First-principles data

gas-phase dissociative ionization e⁻ + InMe(NH3) → In(NH3)⁺ + CH3 + 2 e⁻ | ωB97M-V//ωB97X-D3(BJ) (remark: not checked against measurements) | thermochemical threshold energy at 0 K 7.21 eV
gas-phase reaction e + CoCl → Co⁺ + Cl + 2e | CCSD(T)//ωB97X-D3(BJ) (remark: not checked against measurements; spin-contaminated) | thermochemical threshold energy at 0 K 11.34 eV
the gas-phase dissociative electron attachment e⁻ + Me-amd → CH3NC(CH3)NCH2 + H⁻, parent molecule: the neutral radical of the N,N'-dimethylacetamidinato ligand | ωB97M-V//ωB97X-D3(BJ) (remark: not checked against measurements) | thermochemical threshold energy at 0 K 0.97 eV
the gas-phase dissociative ionization e⁻ + ZnH(NH2) → ZnH + NH2⁺ + 2 e⁻ | r²SCAN-D4//ωB97X-D3(BJ) (remark: not checked against measurements) | thermochemical threshold energy at 0 K 14.52 eV
ionizing electron–InH(OH) collision producing InH + OH⁺ + 2e in the gas phase | PBE0-D3(BJ)//ωB97X-D3(BJ) (remark: not checked against measurements) | thermochemical threshold energy at 0 K 15.35 eV
gas-phase dipolar dissociation SnCl$_{3}$(O$_{2}$CH) + e⁻ → SnCl$_{3}$⁻ + O$_{2}$CH⁺ (rearranged) + e⁻ | r²SCAN-D4//ωB97X-D3(BJ) (remark: not checked against measurements) | thermochemical threshold energy at 0 K 7.11 eV
reaction AsH(SiH$_{3}$)(g) + e⁻ → AsH⁻(g) + SiH$_{3}$⁺(g) + e⁻ | r²SCAN-D4//ωB97X-D3(BJ) (remark: not checked against measurements) | thermochemical threshold energy at 0 K 9.81 eV
gas-phase ion-pair formation e⁻ + ZrF4(NMe3) → ZrF3(NMe3)⁺ + F⁻ + e⁻ | r²SCAN-D4//ωB97X-D3(BJ) (remark: not checked against measurements) | thermochemical threshold energy at 0 K 8.96 eV
the gas-phase dissociative electron attachment e⁻ + MoCpMe → MoCp + CH3⁻ | B2GP-PLYP-D3(BJ)//ωB97X-D3(BJ) (remark: not checked against measurements) | thermochemical threshold energy at 0 K 3.21 eV
gas-phase dissociative ionization e⁻ + Ru(PhEt) → Ru + PhEt⁺ + 2 e⁻, PhEt: ethylbenzene | ωB97M-V//ωB97X-D3(BJ) (remark: not checked against measurements; an atom's spin-orbit lowering may be too small) | thermochemical threshold energy at 0 K 10.51 eV
the gas-phase ion-pair formation e⁻ + Al(AsH3) → Al⁻ + AsH3⁺ + e⁻ | PBE0-D3(BJ)//ωB97X-D3(BJ) (remark: not checked against measurements) | thermochemical threshold energy at 0 K 9.53 eV
gas-phase dissociative ionization e⁻ + Te(OH)(OMe) → Te(OH) + OCH3⁺ (rearranged) + 2 e⁻ | B2GP-PLYP-D3(BJ)//ωB97X-D3(BJ) (remark: not checked against measurements) | thermochemical threshold energy at 0 K 9.53 eV